PBEsol run on 4H-Ag (P63/mmc), (0001) surface, 4.7 Å film finished: surface formation energy = 1.0 J/m²; vs lab value: Ag (Fm-3m): mean surface energy 1.12 J/m² (at the melting point)
r²SCAN run on rhombohedral AlBN2(11-20) (R3m), 8.5 Å thick film finished: conduction band minimum below the vacuum level = 2.2 eV
r2SCAN+D3(BJ) run on rhombohedral BiSbSe2Te (R3m) finished: harmonic mean of the directional hole effective masses = 0.305 m₀
PBEsol run on trigonal Al3P2As (P3m1), -1.2% biaxial epitaxial strain on (0001), i.e. {111} referred to the cubic parent cell finished: lattice parameter along the a axis = 3.870 angstrom, c = 9.660 angstrom
LDA run on rhombohedral CdGeSe2 (R3m), 2D form, 1-layer (remark: doubtful) finished: E_vac − E_VBM = 6.0 eV
PBE0 run on hexagonal MoSSe (P-6m2), point defect S(Mo)^{0} (next to 6 Se), cell size N_atoms = 24 (remark: doubtful: the step to a band edge, which was taken from another method's bands, may not hold here) finished: calculated energy separation between the highest filled and lowest empty states = 0.000 eV
PBE+D3(BJ) run on tetragonal CuSnO2 (P4mm), 2D form, 1-layer (remark: doubtful) finished: density of electronic states g(E) within roughly 0.2 eV on either side of the Fermi level = 0.235 states/eV per atom
MS2 run on rhombohedral GaAlO3(11-20) (R-3), 9.8 Å thick film finished: E_vac − E_VBM = 7.2 eV
HSE06@PBE run on rhombohedral InAlSb2(11-20) (R3m), 9.1 Å thick film finished: calculated E_g = 1.4 eV
PBEsol run on orthorhombic PdNiSi2 (Pmn21) finished: density of electronic states g(E) within roughly 0.2 eV on either side of the Fermi level = 0.248 states/eV per atom, Hill-averaged shear modulus G_H = 72.78 GPa, modulus of elasticity (Hill average) = 191.9 GPa
PBEsol+D3 run on AlN(10-10), 16.2 Å thick film finished: conduction band minimum below the vacuum level = 2.9 eV; vs lab value: AlN (wurtzite, P63mc): electron affinity 1.9 eV (298 K)
rev-vdW-DF2 run on trigonal ZrSSe (P-3m1), 2D form, 1-layer finished: energy of cleavage = 0.3 J/m²